First-principles data

PBEsol ΔSCF on r²SCAN+rVV10 geometries predicts that a C atom (bonded to 3 H and C; one of 3 alike) of intact adsorbed GaEt3 on amorphous InGaZnO4 surface at a coverage of 6.9 OH per nm² (0.86 nm⁻² coverage) (remark: its lab check passed, but had no case like this; one small patch, and a learned potential made the glass; the surface is metastable, as it has a lower form) has a C 1s binding energy (referenced to the vacuum level of the adsorbate-free surface, calibrated to one measured line) of 289.16 eV. r²SCAN ΔSCF on r²SCAN+rVV10 geometries predicts that a C atom (in C2H5S; bonded to 2 H, C and S) of reacted EtSH (split into C2H5S (on Hf) and H (on O)) on HfO2(001) (monoclinic, clean surface) (0.95 nm⁻² coverage) (remark: its lab check passed, but had no case like this; the surface is metastable, as it has a lower form; other products may be lower) has a C 1s binding energy (referenced to the vacuum level of the adsorbate-free surface, calibrated to one measured line) of 290.40 eV. r²SCAN ΔSCF on r²SCAN+rVV10 geometries gives a C atom (in C3H9Si; bonded to 3 H and Si; one of 3 alike) of the adsorbed product of the step N-H* + SiMe3(NMe2) → N-SiMe3* + HNMe2 on AlN(10-10), with one NH2 on each top Al and one H on each top N (coverage 1.08 per nm²) (remark: its lab check passed, but had no case like this; the product may have lower forms) a C 1s binding energy (referenced to the vacuum level of the adsorbate-free surface, calibrated to one measured line) of 288.34 eV. HSE06 ΔSCF on r²SCAN+rVV10 geometries predicts that a C atom (in a molecule with no bond to the surface; bonded to 3 H and C; one of 2 alike) of intact adsorbed Hf(MeCp)2Me(OMe) on amorphous SiO2 with 4.1 Si-CH3 groups/nm² (0.69 nm⁻² coverage) (remark: its lab check passed, but had no case like this; one small patch, and a learned potential made the glass) has a C 1s binding energy (referenced to the vacuum level of the adsorbate-free surface, calibrated to one measured line) of 289.63 eV. RPBE ΔSCF on r²SCAN+rVV10 geometries predicts that a C atom (in C4H10Al; bonded to 3 H and C; one of 2 alike) of reacted AlEt3 (split into C4H10Al (on O) and C2H5 (on Mo)) on Mo(110) with half a monolayer of O adsorbed at three-fold hollows in a (2×1) pattern (0.89 nm⁻² coverage) (remark: its lab check passed, but had no case like this; other products may be lower) has a binding energy of the C 1s photoemission line (zero at the Fermi level, calibrated using one measured line) of 284.29 eV. RPBE ΔSCF on r²SCAN+rVV10 geometries gives a C atom (bonded to H and 2 C, and to 2 Ru of the surface) of intact adsorbed Ru(EtCp)2 on clean RuAl(110) surface (1.00 nm⁻² coverage) (remark: its lab check passed, but had no case like this; partly dissociated, with a bond stretched by over 18%; at best metastable, as a reacted form is lower) a binding energy of the C 1s photoemission line (zero at the Fermi level, calibrated using one measured line) of 284.62 eV. RPBE ΔSCF on r²SCAN+rVV10 geometries predicts that a C atom (in C2H6NSi; bonded to 3 H and N; one of 2 alike) of reacted SiH3(NMe2) (split into C2H6NSi (on Rh) and 3 × H (on Rh)) on bare Rh(111) (coverage 1.01 per nm²) (remark: its lab check passed, but had no case like this; other products may be lower; the hole is probably overscreened in this small cell; a charge-transfer final state, so the main line may lie higher) has a binding energy of the C 1s photoemission line (zero at the Fermi level, calibrated using one measured line) of 285.86 eV. HSE06 ΔSCF on r²SCAN+rVV10 geometries gives a C atom (in CH4O2S, which has no bond to the surface; bonded to 3 H and S) of reacted MeSO3H (split into CH4O2S (with no bond to the surface) and O (on Si)) on Si(100)-(2×1) with one OH and one H coadsorbed on each dimer in a non-alternating arrangement along the row (0.85 nm⁻² coverage) (remark: its lab check passed, but had no case like this; other products may be lower) a C 1s binding energy (referenced to the vacuum level of the adsorbate-free surface, calibrated to one measured line) of 289.70 eV. HSE06 ΔSCF on r²SCAN+rVV10 geometries gives a C atom (bonded to H and 2 O) of intact adsorbed HCOOH on amorphous Al2O3 with 7.2 OH per nm² (coverage 0.90 per nm²) (remark: one small patch, and a learned potential made the glass; the surface is metastable, as it has a lower form; at best metastable, as a reacted form is lower; less sure, as electrons probably drifted into a level that the hole pulls down) a C 1s binding energy (referenced to the vacuum level of the adsorbate-free surface, calibrated to one measured line) of 295.37 eV. PBEsol ΔSCF on r²SCAN+rVV10 geometries gives a C atom (in C5H9O2; bonded to 4 C) of reacted tBuCOOH (split into C5H9O2 (on Ti) and H (on Ti)) on clean TiN(100) surface (0.86 nm⁻² coverage) (remark: its lab check passed, but had no case like this; other products may be lower; the hole is probably overscreened in this small cell; a charge-transfer final state, so the main line may lie higher) a binding energy of the C 1s photoemission line (zero at the Fermi level, calibrated using one measured line) of 286.19 eV. PBEsol ΔSCF on r²SCAN+rVV10 geometries gives a C atom (bonded to H and 2 C, and to Si of the surface) of intact adsorbed MgCp2 on uncovered (111) face of CoSi2 with a terminal silicon–cobalt–silicon trilayer (0.91 nm⁻² coverage) (remark: its lab check passed, but had no case like this; partly dissociated, with a bond stretched by over 18%) a binding energy of the C 1s photoemission line (zero at the Fermi level, calibrated using one measured line) of 284.46 eV. r²SCAN ΔSCF on r²SCAN+rVV10 geometries gives a C atom (in C7H14HfN3; bonded to H, 2 C and Hf; one of 5 alike) of the adsorbed product of the step N-Hf(C5H5)(NMe2)2* + N2H4 → N-Hf(C5H5)(NMe2)(NHNH2)* + HNMe2 (earlier: HfCp(NMe2)3 binds at N-H and loses NMe2 as HNMe2) on (0001) face of beta-Si3N4 bearing 6.0 NH2 and 6.0 NH species per square nanometre (0.67 nm⁻² coverage) (remark: its lab check passed, but had no case like this; the product may have lower forms) a C 1s binding energy (referenced to the vacuum level of the adsorbate-free surface, calibrated to one measured line) of 289.03 eV. r²SCAN ΔSCF on r²SCAN+rVV10 geometries gives a C atom (bonded to 3 H and N; one of 8 alike) of intact adsorbed Zr(NMe2)4 on clean NiAl(110) surface (1.08 nm⁻² coverage) (remark: its lab check passed, but had no case like this) a binding energy of the C 1s photoemission line (zero at the Fermi level, calibrated using one measured line) of 285.34 eV. PBEsol ΔSCF on r²SCAN+rVV10 geometries predicts that a C atom (bonded to 3 H and Al, and to Ru of the surface; C-Al 2.01 Å, C-surface Ru 2.54 Å; one of 2 alike) of intact adsorbed AlMe3 on bare Ru(0001) (coverage 0.99 per nm²) (remark: its lab check passed, but had no case like this; at best metastable, as a reacted form is lower) has a binding energy of the C 1s photoemission line (zero at the Fermi level, calibrated using one measured line) of 283.50 eV. PBEsol ΔSCF on r²SCAN+rVV10 geometries predicts that a C atom (bonded to 3 H and I) of gaseous iodomethane (CH3I) (free molecule) has an EB(C 1s) (E_vac = 0, calibrated to one experimental line) of 291.65 eV and a C 1s CLS relative to C coordinated to 4 H in an isolated CH4 molecule of 0.81 eV. r²SCAN ΔSCF on r²SCAN+rVV10 geometries gives a C atom (in C8H10O2Ru; bonded to O and Ru, and to 3 Ta of the surface; one of 2 alike) of the adsorbed product of the step Ru(dmbd)(CO)3 → Ru(dmbd)(CO)2* + CO* (dmbd = 2,3-dimethylbutadiene) on pristine tantalum (110) substrate (0.81 nm⁻² coverage) (remark: its lab check passed, but had no case like this; the product may have lower forms) a binding energy of the C 1s photoemission line (zero at the Fermi level, calibrated using one measured line) of 284.34 eV. HSE06 ΔSCF on r²SCAN+rVV10 geometries gives a C atom (bonded to 3 H and C; one of 2 alike) of gaseous 2-butyne (isolated molecule) an EB(C 1s) (E_vac = 0, calibrated to one experimental line) of 291.42 eV and a C 1s CLS relative to C coordinated to 4 H in an isolated CH4 molecule of 0.58 eV. RPBE ΔSCF on r²SCAN+rVV10 geometries predicts that a C atom (bonded to 3 H and C) of intact adsorbed EtSH on bare Cu(111) (coverage 1.14 per nm²) (remark: its lab check passed, but had no case like this; the hole is probably overscreened in this small cell) has a binding energy of the C 1s photoemission line (zero at the Fermi level, calibrated using one measured line) of 285.15 eV. r²SCAN ΔSCF on r²SCAN+rVV10 geometries gives a C atom (bonded to 2 H, C and S) of gaseous butanethiol (BuSH) (free molecule) an EB(C 1s) (E_vac = 0, calibrated to one experimental line) of 291.28 eV, a C 1s CLS relative to C coordinated to 4 H in an isolated CH4 molecule of 0.44 eV, a C 1s XPS shift due to initial-state effects, relative to C with 4 bonded H neighbors in CH4 vapor of 1.48 eV and a C 1s final-state shift (screening part only) vs. C bonded to 4 H in CH4(g) of -1.04 eV. RPBE ΔSCF on r²SCAN+rVV10 geometries gives a C atom (bonded to H and 2 C, and to Ni of the surface; one of 2 alike) of intact adsorbed aniline on clean NiSi(010) slab (Miller indices referred to the Pnma cell with b shortest) (0.89 nm⁻² coverage) (remark: its lab check passed, but had no case like this; the thin slab distorts; the surface is metastable, as it has a lower form) a binding energy of the C 1s photoemission line (zero at the Fermi level, calibrated using one measured line) of 284.42 eV. r²SCAN ΔSCF on r²SCAN+rVV10 geometries predicts that a C atom (in C6H18HfN3; bonded to 3 H and N; one of 6 alike) of the adsorbed product of the step Si-H* + Hf(NMe2)4 → Si-Hf(NMe2)3* + HNMe2 on H/4H-SiC(0001) (1 ML, atop Si) (1.02 nm⁻² coverage) (remark: its lab check passed, but had no case like this; the product may have lower forms) has a C 1s binding energy (referenced to the vacuum level of the adsorbate-free surface, calibrated to one measured line) of 290.96 eV, a C 1s CLS relative to the substrate component of 2.99 eV, a C 1s initial-state shift vs. the substrate line of 1.17 eV and a relaxation contribution to the C 1s chemical shift with respect to the substrate peak of 1.82 eV. RPBE ΔSCF on r²SCAN+rVV10 geometries gives a C atom (bonded to 3 C and Zr; one of 2 alike) of gaseous methoxo(methyl)bis(methylcyclopentadienyl)zirconium (Zr(MeCp)2Me(OMe)) (free molecule) (remark: its lab check passed, but lacked some of these elements) an EB(C 1s) (E_vac = 0, calibrated to one experimental line) of 289.83 eV and a C 1s CLS relative to C coordinated to 4 H in an isolated CH4 molecule of -1.01 eV. RPBE ΔSCF on r²SCAN+rVV10 geometries gives a C atom (bonded to 3 H and Si; one of 6 alike) of gaseous hexamethyldisilazane (SiMe3(NHSiMe3)) (free molecule) an EB(C 1s) (E_vac = 0, calibrated to one experimental line) of 289.58 eV and a C 1s CLS relative to C coordinated to 4 H in an isolated CH4 molecule of -1.26 eV. r²SCAN ΔSCF on r²SCAN+rVV10 geometries gives a C atom (in C2H6N; bonded to 3 H and N; one of 2 alike) of the adsorbed product of the step SiMe3(NMe2) → SiMe3* + NMe2* on pristine aluminum (111) substrate (0.91 nm⁻² coverage) (remark: its lab check passed, but had no case like this; the product may have lower forms) a binding energy of the C 1s photoemission line (zero at the Fermi level, calibrated using one measured line) of 285.29 eV. RPBE ΔSCF on r²SCAN+rVV10 geometries predicts that a C atom (in C2H5S; bonded to 2 H, C and S) of the adsorbed product of the step EtSH → SEt* + H* (EtSH dissociates at a bond to H) on pristine tungsten (110) substrate (0.88 nm⁻² coverage) (remark: its lab check passed, but had no case like this; the product may have lower forms) has a binding energy of the C 1s photoemission line (zero at the Fermi level, calibrated using one measured line) of 284.91 eV.